At the vdW-DF-C09 level, a neutral Li interstitial in CuO [P42/mmc] (32-atom cell) shows a mean density of states in a window of roughly ±0.4 eV centred on E_F of 0.545 states/eV per atom.

According to optB86b-vdW, PdCuGe4 [R-3m] has a mean density of states in a window of roughly ±0.4 eV centred on E_F of 0.405 states/eV per atom.

According to AM05, ZnFe7 [Im-3m] (far pair) has a mean density of states in a window of roughly ±0.4 eV centred on E_F of 0.829 states/eV per atom, a spin polarization near the Fermi level of -2.67 %, a net spin magnetic moment per cell of 32.96 μ_B and a highest spin magnetic moment among all atomic sites of 2.367 μ_B.

At the PBEsol level, Pb replacing Mg in intermetallic MgSc2Ga2 [P4/mbm] (1 in 6) shows a mean density of states in a window of roughly ±0.4 eV centred on E_F of 0.646 states/eV per atom.